Computed values

At the Stillinger-Weber (force field) level, Zn₃TeS₂ in I2₁2₁2₁ (+1% biaxial strain in the (001) plane) shows an energy relative to the unstrained cell of 1.440 meV/atom and a mean in-plane stress, positive in tension of 1.036 GPa.
At the PET-MAD-S 1.6 (machine-learned potential) level, nickel monosilicide in Pmmn (+3% shear strain between [010] and [100]) shows an energy relative to the unstrained cell of 3.186 meV/atom and a shear stress of 3.029 GPa.
At the r2SCAN level, zinc(II) oxide (-1.5% biaxial strain in the (10-10) plane) shows an energy relative to the unstrained cell of 3.093 meV/atom and a mean in-plane stress, positive in tension of -2.771 GPa.
At the MACE-MPA-0 (machine-learned potential) level, ZnGaAsS in R3m (+0.75% biaxial strain in the (0001) plane) shows an energy relative to the unstrained cell of 1.101 meV/atom and a mean in-plane stress, positive in tension of 1.052 GPa.